Calculations on a neutral Nb-on-Pd antisite defect in NbPt5Pd2 (I4/mmm) (32-atom cell, from the pure elements) with HSE06 (remark: doubtful: it includes the strain energy of another functional's geometry) yield a defect formation energy of -2.43 eV. Calculations on the neutral Zr vacancy (site 1 of 4) in Zr2B (R3m) (24-atom cell, Zr-rich) with r2SCAN-L (remark: doubtful: it includes the strain energy of another functional's geometry) yield a defect formation energy of 3.75 eV. Calculations on a neutral Cd-on-Te antisite defect (next to 4 Zn) in ordered Cd0.25Zn0.75Te (P-4m2) (32-atom cell, from the pure elements) with r²SCAN yield a defect formation energy of 3.61 eV. Calculations on a neutral Y-on-Ga antisite in Y2GaSi2 (P4/mbm) (30-atom cell, from the pure elements) with LDA (remark: doubtful: it includes the strain energy of another functional's geometry) yield a defect formation energy of -0.17 eV.